HSE06//r²SCAN+rVV10 predicts that F-adsorbed Si(111) (θ = 2.6 F/nm², clean starting surface: 2×2 with adatoms and rest atoms) (in-plane supercell area: 1.53 nm2) (remark: a rebuilt layer, which a real surface needn't reach; r2SCAN+rVV10 missed its lab check on level shifts) has an E_HOMO of the slab's top half (vs. vacuum level) of -5.34 eV and an E_LUMO − E_vac for the upper half of the slab of -4.43 eV.
DFT (PBEsol) gives the band of the antisymmetric Hf-O stretch of O bonded to four Hf (mixed with the Hf-O stretch of OH bonded to two Hf; one mode per cell) at the reacting site after the step O-HfCl3* + H2O → O-HfCl2(OH)* + HCl (earlier: HfCl4 binds at O-H and loses Cl as HCl) on hydroxylated monoclinic HfO2(-111), with 2.3 terminal OH and 2.3 bridging OH per nm² (1.3 nm² cell) (remark: not checked against measurements; the product may have lower forms; less sure, as it couples to atoms that were held; rough, from few k-points) an in-plane infrared intensity I_x + I_y per cell of 180 km/mol.